hybrid DFT (HSE06) predicts that a vacancy on an O site in an Mo(110)/a-Al2O3/Mo(110) stack enriched by 6.2 O atoms per square nanometre (1.2 Å from the outermost atomic plane of the electrode at interface 1, coordinated by 1 Al and 3 Mo, 8.9×10¹³ cm⁻²) (remark: one site in one model; only its sign was checked against measurements) has a shift of the electron barrier (positive if the effective work function rises) of -0.03 eV.
hybrid DFT (HSE06) gives Al substituting for Zr in an orthorhombic Hf0.5Zr0.5O2 capacitor with TiN(111) electrodes and 5.6 additional O atoms per nm² (in Hf0.5Zr0.5O2 (orthorhombic), d = 3.1 Å from the electrode surface plane at interface 2, site coordinated to 6 O, 6.3×10¹³ defects per cm²) (remark: one site in one model; run without spin; only its sign was checked against measurements) a shift of the electron barrier (positive if the effective work function rises) of 0.13 eV.
LAK gives C on O's site in a stack of monoclinic HfO2(010) between TiN(001) electrodes with 7.5 more O per nm² (1.0 Å from the electrode's outer plane at interface 1, at a site bonded to 1 Hf + 1 Ti, 9.4×10¹³ per cm²) (remark: one site in one model; the defect moves or rebonds away from this site; only its sign was checked against measurements) a shift of the electron barrier (positive if the effective work function rises) of -0.13 eV.
LAK predicts that C substituting for O in a TaN(001)/monoclinic HfO2(001)/TaN(001) stack (2.2 Å from the outermost atomic plane of the electrode at interface 1, coordinated by 2 Hf and 1 Ta, 7.5×10¹³ cm⁻²) (remark: one site in one model; only its sign was checked against measurements) has a shift of the electron barrier (positive if the effective work function rises) of 0.33 eV.
LAK gives a vacancy on an O site in an W(110)/a-HfO2/W(110) stack enriched by 6.2 O atoms per square nanometre (distance to the outermost electrode plane 3.6 Å, interface 2, in am-HfO2, coordination 4 Hf, sheet density 8.8×10¹³ cm⁻²) (remark: one site in one model; only its sign was checked against measurements) a shift of the electron barrier (positive if the effective work function rises) of 0.04 eV.
DFT (r2SCAN) gives O in place of N in the a-ZrO2 stack between TiN(001) electrodes, with an added 5.2 O/nm² (4.3 angstrom beneath interface no. 1 within the electrode, bonding partners 6 Ti, 8.6×10¹³ per square centimetre) (remark: one site in one model; only its sign was checked against measurements) a shift of the electron barrier (positive if the effective work function rises) of -0.01 eV.
LAK gives an O vacancy in a stack of amorphous HfO2 between Ti3AlC(001) electrodes (3.6 Å from the electrode's outer plane at interface 2, in the amorphous HfO2, at a site bonded to 3 Hf, 7.2×10¹³ per cm²) (remark: one site in one model; only its sign was checked against measurements) a shift of the electron barrier (positive if the effective work function rises) of -0.06 eV.
LAK gives the Ti site occupied by Al in a stack of amorphous Al2O3 between two TiN(001) contacts (topmost electrode plane facing the oxide at interface 1, 5 N + 1 O ligands, N_s = 8.6×10¹³ cm⁻²) (remark: one site in one model; only its sign was checked against measurements) a shift of the electron barrier (positive if the effective work function rises) of -0.04 eV.
hybrid DFT (HSE06) gives O_i in an Ru(0001)/a-HfO2/Ru(0001) stack (located in the electrode at a distance of 3.5 Å from interface #1, areal concentration 10.5×10¹³ cm⁻²) (remark: one site in one model; run without spin; only its sign was checked against measurements) a shift of the electron barrier (positive if the effective work function rises) of 0.04 eV.
hybrid DFT (HSE06) gives H substituting for O in an orthorhombic Hf0.5Zr0.5O2 capacitor with W(001) electrodes (1.9 Å from the outermost atomic plane of the electrode at interface 1, coordinated by 2 Hf and 1 W, 7.5×10¹³ cm⁻²) (remark: one site in one model; only its sign was checked against measurements) a shift of the electron barrier (positive if the effective work function rises) of 0.02 eV.